Calculated properties

PBEsol on r2SCAN+rVV10 geometries predicts that a wurtzite Al0.67Sc0.33N(0001) capacitor with short-circuited Nb(111) electrodes (bcc niobium constrained to the film's in-plane cell, ordered alloy 8 cationic layers thick with minority cations along zigzag chains, one domain, sharp interfaces) (remark: the same calculation in HSE06 missed its lab check; the electrode is strained by up to 5.3%) has an E_C − E_F at the interface that the polarisation points away from of 0.87 eV, an electron SBH at the interface on the head side of the polarization vector of 0.66 eV, a hole Schottky barrier height with polarization pointing away from the interface of 1.92 eV and a depth of the valence-band maximum below the electrode Fermi level (P toward the interface) of 2.14 eV.